Q: What does HISS give for Te substituting for O in monoclinic HfO2 (on O bonded to 4 Hf at 2.20 Å on average, magnetization 0 μB per cell at charge +6 and 1 μB per cell at charge +5) (remark: it has rearranged away from the named sites; one charge is never the lowest (negative U); an unsure charge correction; one vibration describes it poorly; the host also self-traps holes; such barriers missed their lab check, and real ones can be far lower)?
A: The classical hole capture barrier at charge +5 from the configuration coordinate diagram is 0.04 eV and the Marcus barrier for valence-band hole capture by the +5 charge state is 0.03 eV.

Q: What does r²SCAN+rVV10 on rescaled rev-vdW-DF2 geometries give for Rh(110) with one Rh atom 4.0 Å below the surface replaced by Al (remark: the same calculation in rev-vdW-DF2 missed its lab check on pure metals)?
A: The substitutional formation energy E_form (Al supplied by solid aluminum, Rh removed to solid rhodium) is -2.04 eV.

Task: estimate the r²SCAN+rVV10 result for the reaction Si-O + H2 → Si-H + H-O of one molecule with one Si-O bond in glassy HfSiO4 (at one 1.62 Å bond picked for a low transition state, with the attacked Si bonded to 4 O, and the leaving O to 1 Si and 2 Hf at angles of 98° and 155° to the bond, in the product) (remark: a learned potential made the glass; other bonds change too; the attacked bond doesn't fully break).
Answer: separation between the Si under attack and the departing O 1.71 angstrom, distance from the molecule-derived attacking H to the attacked Si site 1.58 angstrom, distance between the molecule's attacking and transferred hydrogen atoms 1.90 angstrom and separation between the departing oxygen and the hydrogen being transferred 0.98 angstrom

Q: What does ωB97M-V//ωB97X-D3(BJ) give for the gas-phase dissociative ionization e⁻ + MoO2Cl(NEt2) → MoO2Cl + NEt2⁺ (rearranged) + 2 e⁻ (remark: not checked against measurements)?
A: The minimum energy thermochemically required for the reaction at 0 K is 8.65 eV.

Task: estimate the ωB97M-V//ωB97X-D3(BJ) result for dissociative electron attachment to gas-phase CH3Cl yielding Cl⁻ and CH3 (remark: not checked against measurements).
Answer: minimum energy thermochemically required for the reaction at 0 K 0.00 eV

Task: estimate the r2SCAN result for indium-doped β-Ga2O3 (C2/m) at a doping level of 6.3×10²⁰ cm⁻³ (1.67% of the gallium sites) (charge-neutral periodic doping, site bonded to 6 oxygen atoms, cell fixed to the undoped r2SCAN lattice, no spin-orbit interaction) (remark: not checked against measurements).
Answer: folding-corrected conduction band slope dE/dk relative to the undoped band's, at the energy one electron per dopant would fill up to 1, Bloch spectral weight of the unfolded CB where EF would lie if each dopant donated one electron 100 %, In contribution to the conduction band at the energy reached by filling it with one electron per dopant 1.5 % and pre-doping CB weight on the replaced atom at EF for 1 e⁻ per dopant 0.9 %

Task: estimate the ωB97M-V/C-PCM//B3LYP-D4 result for the aqueous oxidation of the Ge-Ge bond of GeH2(GeH3)-GeH3 (a cluster model of germanium) by H2O2 with H3O⁺ (one-step oxidation mechanism, with 3 additional explicit waters, etchant as a preformed complex at 1 M) (remark: this method missed its lab check; the change with temperature is unreliable; probably too high, as this functional overestimates saddles with a long O-O bond; ωB97M-V's barriers for Ge and SiGe are far above those from measured etch rates).
Answer: lg(k/s⁻¹) per bond from Eyring theory at 80 °C and c(preassociated etchant) = 1 mol/L -9.7

Q: What does ωB97M-V/C-PCM//B3LYP-D4 give for the aqueous oxidation of the Si-H bond of Si(OH)F2-H by HO2⁻ (3 further explicit waters, etchant at 1 mol/L, multistep oxidation) (remark: this method missed its lab check; probably too high, as this functional overestimates saddles with a long O-O bond)?
A: The ΔG‡ at 25 °C (maximum rise in G from the reactants or any prior on- or off-path minimum) is 84.0 kJ mol⁻¹ and the base-10 logarithm of the per-bond Eyring rate in s⁻¹ at 25 °C and an etchant concentration of 1 mol L⁻¹ is -1.9.

Q: What does r²SCAN-D4/SMD//B3LYP-D4 give for Si–Si backbond cleavage by aqueous OH⁻ at SiF-Si in the H-terminated Si9 dimer cluster model of Si(100) (3 extra explicit H2O, [etchant] = 1 M, associative pathway) (remark: this method missed its lab check)?
A: The free energy of the pre-reaction complex with respect to the isolated reactants at 25 °C is 32.4 kJ mol⁻¹, the Gibbs free energy of the first transition state (Si-O bond formation and H transfer) relative to the separated reactants at 25 °C is 33.2 kJ mol⁻¹, the Gibbs energy change from the separated reactants to the first intermediate (adduct) at 25 °C is -22.7 kJ mol⁻¹, the ΔG‡ of TS2 (Si–Si scission, 25 °C) measured from the separated reactants is 3.1 kJ mol⁻¹, the relative free energy of the bond-cleaved second intermediate bearing a new group on its center (25 °C, sum of isolated reactants set to zero) is -11.9 kJ mol⁻¹ and the Gibbs free energy of TS3 (H transfer) relative to the separated reactants at 25 °C is -11.2 kJ mol⁻¹.

Task: estimate the HSE06 ΔSCF on r²SCAN+rVV10 geometries result for an N atom (bonded to N) of intact adsorbed N2O on amorphous Al2O3 with a surface fluorine density of 7.2 nm⁻² (at a coverage of 0.90/nm²) (remark: its lab check passed, but had no case like this; one small patch, and a learned potential made the glass; the surface is metastable, as it has a lower form; less sure, as electrons probably drifted into a level that the hole pulls down).
Answer: N 1s core-level binding energy (CLBE, from the surface's pre-adsorption vacuum level, aligned to one measured peak) 409.73 eV

Q: What does r²SCAN with HSE06 band edges give for In substituting for Ge in alpha-quartz GeO2 [P3_121, #152] (under the most favourable growth conditions for the dopant, Δμ_In = -3.2 eV and Δμ_Ge = -3.08 eV relative to the elemental phases) (remark: not converged with the cell's size; not checked against measurements)?
A: The defect formation energy of the +1 charge state for EF at the valence band edge is 2.53 eV, the defect formation energy of the -1 charge state for EF at the valence band edge is 5.41 eV and the formation energy for EF in the middle of the band gap is 2.67 eV.

Q: What does r²SCAN+rVV10 give for a GaAs(110) slab with 2.2 HF per nm² adsorbed on its originally bare surface (1.35 nm² surface cell) (remark: from a provisional projection)?
A: The average F–Ga ICOHP of added F bonded to 1 Ga is -6.48 eV and the mean ICOBI per F–Ga bond, added F with 1 Ga neighbors is 0.64.

Task: estimate the RPBE//r²SCAN+rVV10 result for the reaction OH(surface) + 1/2 Cl2(g) → Cl(surface) + 1/2 O2(g) + 1/2 H2(g) on wurtzite ZnO(0001) hydroxylated with 5.6 bridging OH per nm², after substitution of 1.8 OH per nm² by Cl (1.08 nm² surface cell) (remark: not checked against measurements; a rebuilt layer, which a real surface needn't reach; the polar slab has an unscreened field).
Answer: mean energy of reaction for building up this coverage from zero 0.37 eV

Q: What does PBEsol on r²SCAN geometries give for Ta migration by the vacancy mechanism in TiAl3 [I4/mmm] (on Al's site, paired with a vacancy of Al) (remark: not checked against measurements; a lower, disordered structure isn't counted; the host rearranges differently round the pair and the lone vacancy)?
A: The solute–vacancy binding energy (positive = attractive) is 0.36 eV.

Task: estimate the scalar-relativistic CCSD(T) result for a single gas-phase pair of neutral K and Ir atoms (lowest-energy state found, zero impact parameter, as a function of c.m. collision energy) (remark: not checked against measurements).
Answer: closest-approach distance at 300 eV 0.846 angstrom, closest-approach distance at 1000 eV 0.617 angstrom and closest-approach distance at 3000 eV 0.4363 angstrom

Q: What does harmonic transition-state theory on optB88-vdW//rev-vdW-DF2 give for the reaction Al(hfac)Cl2* → Al(hfac)Cl* + Cl* on Al-terminated θ-CuAl2(001) (hfac: hexafluoroacetylacetonate) (remark: the same calculation in rev-vdW-DF2 missed its lab check on barriers)?
A: The log10 of the forward rate coefficient in s⁻¹ at 200 °C is 8.2, the log10 of the forward rate coefficient in s⁻¹ at 300 °C is 9.0, the log10 of the forward rate coefficient in s⁻¹ at 400 °C is 9.6, the log10 of the backward rate constant in site⁻¹ s⁻¹ at 300 °C and unit coverages is 6.9 and the log10 of the probability of reaction per surface impingement from the gas at 300 °C is 0.0.

Q: What does rev-vdW-DF2 give for CH3Cl adsorbed on Si-terminated NbSi2(10-12) (remark: this method missed its lab check)?
A: The adsorption energy E_ads (negative = bound) is -0.42 eV and the formation energy relative to CH4(g), HCl(g) and H2(g) is 0.43 eV.

Q: What does ωB97M(2)//ωB97M-V give for the gas-phase reaction CrO2Et2 → CrO2HEt + C2H4 (remark: not checked against measurements)?
A: The Δ‡H at 298 K (one step) is 122.6 kJ mol⁻¹.

Q: What does transition-state theory on ωB97M-V//PBE0-D3(BJ) give for the gas-phase reaction Sc(NiPr2)3 → ScH(NiPr2)2 + iPrN=CMe2 (remark: not checked against measurements; the saddle lies below the separated products)?
A: The log10 of the high-pressure-limit rate constant in s⁻¹ at 200 °C is 2.6, the log10 of the high-pressure-limit rate constant in s⁻¹ at 300 °C is 5.3 and the log10 of the high-pressure-limit rate constant in s⁻¹ at 400 °C is 6.5.

Q: What does RPBE give for a single Al adatom on one layer of pseudomorphic Al on Cu(111) (remark: the same calculation in r2SCAN+rVV10 missed its lab check on metal adatoms; the adatom is metastable, as it's lower once it enters or rearranges the surface; the adatom is partly embedded, or the surface buckles under it; the added element's arrangement is assumed)?
A: The energy of adsorption from the free atom (negative for stable adsorption) is -2.422 eV.

Task: estimate the LC-ωPBE-D3(BJ)/SMD//B3LYP-D4 with no outer waters and a literature proton hydration energy result for the dissociation of [Cu(C2H7NO)(H2O)4]²⁺ into [Cu(C2H7NO)(OH)(H2O)2]⁺, H2O and H⁺ in water (ligand, in any protonation state: ethanolamine) (remark: the same calculation in ωB97M-V/SMD missed its lab check; the method's mean absolute error on like measurements is 4.1 log units).
Answer: pK_a at 25 °C 6.8

Task: estimate the RPBE//r²SCAN+rVV10 result for the reaction OH(surface) + HCl(g) → Cl(surface) + H2O(g) on rearranged model of amorphous InGaZnO4 with OH termination in which chlorine replaces 6.9 OH groups per square nanometer (1.16 nm² surface cell) (remark: not checked against measurements; a rebuilt layer, which a real surface needn't reach; one patch of a glass that a learned potential made).
Answer: mean energy of reaction for building up this coverage from zero -0.29 eV and mean energy change of the reaction on going from 5.2 nm⁻² to this coverage 0.21 eV

Task: estimate the PBEsol ΔSCF on HSE06 geometries result for a Ga atom (bonded to 3 N at 1.97 to 2.01 Å; 1.9 Å from the defect's centre; 5.9 Å into the Al0.25Ga0.75N from the interface at the Ga face (0001) of Al0.25Ga0.75N) at an N vacancy (charge 0; spin moment 1 μB; 6.1 Å into the Al0.25Ga0.75N from the interface at the N face (000-1) of Al0.25Ga0.75N) in a stack of Al2O3/Al0.25Ga0.75N(0001) interface (remark: atoms' shifts narrowly missed their lab check; one small model of the interface; the glass has partly ordered; the mean of any spin-split line).
Answer: Ga 2p core-level shift relative to the same atom in the defect-free structure -0.44 eV

Task: estimate the DD-RSH-CAM result for a Cr interstitial defect in AsIn4P3 [P-43m, #215] (alloy with an ordered atomic arrangement) (remark: a lower state may be missing; a charge may not be stable; unreliable, as a larger cell changes the relaxation energy greatly; this method missed its lab check on levels).
Answer: dFC (electron capture, initial charge state +2) 0.18 eV and mean phonon energy ħω for electron capture at q = +2 30 meV

Task: estimate the transition-state theory on RPBE with r²SCAN+rVV10's prefactor result for a single Cu adatom on the W_0.75Ga_0.25 top layer of W(110) (remark: not checked against measurements; the added element's arrangement is assumed).
Answer: single-path hopping rate in the most favourable direction at 25 °C 2400 s⁻¹, single-path hopping rate in the most favourable direction at 100 °C 140000 s⁻¹, single-path hopping rate in the most favourable direction at 250 °C 1.4e+07 s⁻¹ and single-path hopping rate in the most favourable direction at 400 °C 1.9e+08 s⁻¹

Task: estimate the PBEsol result for the band of the antisymmetric Mo-Cl stretch of Cl bonded to Mo (one mode per cell) at the reacting site after the step O-MoCl4* + NH3 → O-MoCl3(NH2)* + HCl (earlier: MoCl5 binds at O-H and loses Cl as HCl) on hydroxylated α-cristobalite SiO2(101) (single silanols, 4.9 OH/nm²) (cell area 1.6 nm²) (remark: such values missed their lab check in r2SCAN+rVV10; the product may have lower forms).
Answer: harmonic wavenumber 414 cm⁻¹

Q: What does r2SCAN give for wurtzite Al0.83Sc0.17N with 8.33% Y on the cation sublattice (cell relaxed to zero stress, single Al36Sc8Y4N48 SQS, all units switched together via the layered hexagonal phase) (remark: not checked against measurements)?
A: The activation barrier for ferroelectric switching is 163.1 meV per formula unit and the energy difference between the reversed and initial states at fixed dopant positions is 4.0 meV per formula unit.

Q: What does r²SCAN on PBEsol geometries give for antisite disorder in YAl [Cmcm] (long-range order parameter 0.00, where 1 is ordered and 0 random) (remark: even the perfect host changes shape in PBEsol, so it may not keep this structure; the lattice partly rebuilt itself on relaxing; a cell changed shape, which a film might not allow)?
A: The density of states at the Fermi level is 0.74 states/(eV atom) and the per-atom energy increase over the pristine crystal is 0.169 eV/atom.

Q: What does HSE06+rVV10 on r²SCAN+rVV10 geometries give for one Pb atom on free-standing graphene with a four-atom hole (one C and its three neighbours) (remark: the same calculation in r2SCAN+rVV10 missed its lab check)?
A: The binding energy at the global-minimum site with respect to the free atom, positive if bound is 2.29 eV, the transition-state energy relative to the isolated atom, for passage through the sheet is 0.02 eV, the ΔE at the most stable site, relative to an adatom on the defect-free sheet is -1.83 eV and the energy at the through-sheet saddle point with respect to an adatom on the defect-free sheet is 0.48 eV.

Q: What does LDA give for polar orthorhombic (Pca21) ZrO2 with Y on 6.25% of the cation sites and compensating vacancies on 1.56% of the O sites ((001) film at -2% biaxial strain, one quasi-random Zr30Y2O63 cell, single domain, axis 1 the long one and 3 along the polarization as counted from fluorite) (remark: not checked against measurements; functionals disagree widely)?
A: The piezoelectric stress constant e33 is -1.14 C/m².

Task: estimate the PBEsol result for the band of the bend of GeH bonded to three Ge (2 modes per cell) at the reacting site before the step Ge-H* + HfCl4 → Ge-Cl* + HfHCl3 on (2×1)-reconstructed Ge(100) surface with each dimer atom capped by a single H (cell area 1.3 nm²) (remark: not checked against measurements).
Answer: surface-normal component of the infrared intensity per cell 0.2 km/mol

Task: estimate the PBEsol result for wurtzite GaN with 16.7% Lu on the cation sublattice ((0001) thin film under +2% biaxial strain, one quasirandom Ga40Lu8N48 supercell) (remark: the same calculation in HSE06 missed its lab check).
Answer: theoretical E_gap (counting any defect levels) 1.7 eV